Computed values

With HSEsol, we obtain for a neutral indium-on-palladium antisite defect in Sc₄Pd₂CuIn [R3̄m, #166] (32 atoms/cell) a density of states within about 0.4 eV of the Fermi energy of 0.495 states/eV per atom. With WC, we obtain for the neutral copper interstitial in BaPtBiO₆ [P312, #149] (27 atoms/cell) a density of states within about 0.4 eV of the Fermi energy of 0.312 states/eV per atom. With r²SCAN+rVV10, we obtain for Fe5Co2Ni [R3m] a density of states within about 0.4 eV of the Fermi energy of 0.680 states/eV per atom, a spin polarisation of the electronic states near the Fermi level of -58.16 % and a maximum atom-resolved spin moment of 3.010 μB. With PBEsol, we obtain for Co₄Ni₂Al₉ [R3, #146] a density of states within about 0.4 eV of the Fermi energy of 0.629 states/eV per atom and a formation energy referenced to the P3̄m1 phases of Co₂Al₃ and Ni₂Al₃ of -3.065 meV per atom. Calculations on a platinum substitutional on iridium in MgScIrNi [F4̄3m, #216] (on 1 of 8 sublattice sites) with HSE06 yield a density of states within about 0.4 eV of the Fermi energy of 0.349 states/eV per atom. Calculations on a neutral carbon self-interstitial in Zr₃CN₂ [P6̄m2, #187] (36 atoms/cell) with HSE06 yield a density of states within about 0.4 eV of the Fermi energy of 0.223 states/eV per atom. Calculations on a palladium substitutional on copper in Pt₅Cu₂Ga [Pbam, #55] (on 1 of 8 sublattice sites) with PBEsol yield a density of states within about 0.4 eV of the Fermi energy of 0.673 states/eV per atom. With LDA, we obtain for Sb substituting for Se in 2H-TaSe2 [P63/mmc] (6.25% Sb) (remark: doubtful: the cells may differ in a second way, such as a distortion that only some of them made, so their differences needn't come from the stated change) a density of states within about 0.4 eV of the Fermi energy of 0.690 states/eV per atom. With r2SCAN, we obtain for CuTeSe [P213] a density of states within about 0.4 eV of the Fermi energy of 0.617 states/eV per atom. Calculations on BaBi₄O₆Cl₂ [I4/mmm, #139] with r²SCAN+D3(BJ) yield a density of states within about 0.4 eV of the Fermi energy of 0.115 states/eV per atom. With HSE06, we obtain for C substituting for P in Y6SbP2Se3 [P-1] (1 in 6) a density of states within about 0.4 eV of the Fermi energy of 0.258 states/eV per atom. With SOGGA, we obtain for a bromine substitutional on tellurium (site 1 of 3) in In₄SSe₂Te₃ [Cm, #8] (on 1 of 9 sublattice sites) a density of states within about 0.4 eV of the Fermi energy of 0.199 states/eV per atom. With PBEsol, we obtain for a cobalt substitutional on iridium in Ta₄Ir [I4/m, #87] (on 1 of 5 sublattice sites) a density of states within about 0.4 eV of the Fermi energy of 0.710 states/eV per atom. With HSE06, we obtain for Ca₂MgCu₂ [P3̄m1, #164] a density of states within about 0.4 eV of the Fermi energy of 0.571 states/eV per atom. Calculations on a tellurium substitutional on sulfur in CoSeS [P2₁3, #198] (on 1 of 8 sublattice sites) with LDA yield a density of states within about 0.4 eV of the Fermi energy of 0.739 states/eV per atom. With HSE06+D3(BJ), we obtain for an antimony substitutional on tin (site 1 of 7) in CdSn₇O₈ [P4mm, #99] (on 1 of 14 sublattice sites) a density of states within about 0.4 eV of the Fermi energy of 0.115 states/eV per atom. Calculations on a europium substitutional on strontium in SrBiAs [C2/c, #15] (on 1 of 10 sublattice sites) with PBEsol yield a density of states within about 0.4 eV of the Fermi energy of 0.525 states/eV per atom, a spin polarisation of the electronic states near the Fermi level of 34.58 %, a total spin magnetic moment of the cell of 6.715 μB and a maximum atom-resolved spin moment of 6.759 μB. With PBEsol, we obtain for Fe substituting for Pt (site 2 of 2) in Co4Pt3Pd [P4/mmm] (8.33% Fe) a density of states within about 0.4 eV of the Fermi energy of 1.146 states/eV per atom, a spin polarisation of the electronic states near the Fermi level of -57.54 %, a total spin magnetic moment of the cell of 37.92 μB and a maximum atom-resolved spin moment of 2.777 μB. Calculations on a tungsten substitutional on copper in SrCuO₂ [Cmcm, #63] (on 1 of 8 sublattice sites) with r2SCAN yield a density of states within about 0.4 eV of the Fermi energy of 0.192 states/eV per atom. Calculations on Y₂RhAl₈ [P4/mmm, #123] with LDA yield a density of states within about 0.4 eV of the Fermi energy of 0.304 states/eV per atom. Calculations on Sc₄SbTe₃ [Cmmm, #65] with HSE06 yield a density of states within about 0.4 eV of the Fermi energy of 0.536 states/eV per atom. With PBEsol, we obtain for Ti2Ni5Pd [I4/mmm] (remark: doubtful: the average over energy may be far from the value at the Fermi level itself, and can even change the other way) a density of states within about 0.4 eV of the Fermi energy of 0.821 states/eV per atom. With PBEsol, we obtain for a neutral arsenic-on-gallium antisite defect (site 3 of 4) in Ga₂Al₂N₃As [Cm, #8] (32 atoms/cell) (remark: doubtful: it relaxed to a cell whose proportions differ from the given one's by over 8%) a density of states within about 0.4 eV of the Fermi energy of 0.074 states/eV per atom. With rVV10, we obtain for a neutral vacant selenium site (site 7 of 9) in Pt₅Se₉Te [P3m1, #156] (45 atoms/cell) a density of states within about 0.4 eV of the Fermi energy of 0.354 states/eV per atom.